Simulation summary

rutile (TiO2), O vacancy, charge +1, spin 1/2, about Cs symmetry, nucleus: O with 3 Ti at 1.87 to 2.00 Å, 2.0 Å from the atom with the most spin by HSE06 hybrid DFT (remark: the defect's images may have set the spin's place; its structure isn't quite that of the measured centre) → ¹⁷O A_iso 7.09 MHz, anisotropic ¹⁷O hyperfine coupling constant b (A∥ = a + 2b) -3.30 MHz, integrated spin magnetization in the atom's Voronoi volume 0.014 electrons, spin-up minus spin-down s occupation in the atom's PAW sphere -0.001 electrons, site-projected net spin of p character (PAW sphere) -0.010 electrons